Simulation summary

When Ge in place of one Al atom 4.9 Å below the Al/Sc-terminated Al3Sc(111) surface is calculated with rev-vdW-DF2 (remark: this method missed its lab check on pure metals), the substitution energy of Ge for Al relative to bulk Ge and bulk Al is 0.00 eV.
When SiClF3(ads) on Si-terminated MoSi2(112), tetragonal phase is calculated with detailed balance with unit sticking on r2SCAN+rVV10//rev-vdW-DF2 (remark: the same calculation in rev-vdW-DF2 missed its lab check on binding energies), the log₁₀ of the desorption rate coefficient in s⁻¹ at 200 °C is 12.9, the log₁₀ of the desorption rate coefficient in s⁻¹ at 300 °C is 13.3 and the log₁₀ of the desorption rate coefficient in s⁻¹ at 400 °C is 13.5.